1. WZ InAs: r2SCAN+rVV10 softest optical mode frequency at q = 0 (negative if unstable) 40.07 1/cm
2. A-Gd2O3: SevenNet-0 (machine-learned potential) softest optical mode frequency at q = 0 (negative if unstable) 93.85 1/cm
3. TiSiO4 in Cmmm: DFT (PBE) (remark: doubtful) softest optical mode frequency at q = 0 (negative if unstable) 25.68 1/cm, ε_∞ (isotropic average) 5.748, orientationally averaged refractive index in the long-wavelength limit 2.398
4. 1T-HfS2: PET-OMat-S+D3(BJ) (machine-learned potential) softest optical mode frequency at q = 0 (negative if unstable) 140.4 1/cm
5. Ge3Si in P-4m2, under biaxial strain of -1% in the (100) plane: DFT-LDA softest optical mode frequency at q = 0 (negative if unstable) 86.04 1/cm
6. CdZnSeTe in P3m1, ε_biax = +1% in the (0001) plane, all other strains zero: PET-OMat-S (machine-learned potential) softest optical mode frequency at q = 0 (negative if unstable) 36.63 1/cm
7. HfWO5 in I4mm: DFT (PBE) softest optical mode frequency at q = 0 (negative if unstable) -165.1 1/cm
8. La3Sc2InN6 in P3m1: PET-OMat-S+D3(BJ) (machine-learned potential) softest optical mode frequency at q = 0 (negative if unstable) -85.14 1/cm
9. SnPtS4 in P3m1, +1.6% biaxial strain in the (0001) plane: r2SCAN+D3(BJ) softest optical mode frequency at q = 0 (negative if unstable) 27.38 1/cm, ε_∞ (isotropic average) 9.428, orientationally averaged refractive index in the long-wavelength limit 3.071
10. Sn6O in P-31m: CHGNet 0.3.0 (machine-learned potential) softest optical mode frequency at q = 0 (negative if unstable) -223.6 1/cm
11. Ge3C5 in P-43m: PET-OMat-S (machine-learned potential) softest optical mode frequency at q = 0 (negative if unstable) 240.7 1/cm
12. Sn2ZnSeTe2 in P-3m1: PET-OMAD-S (machine-learned potential) softest optical mode frequency at q = 0 (negative if unstable) 34.93 1/cm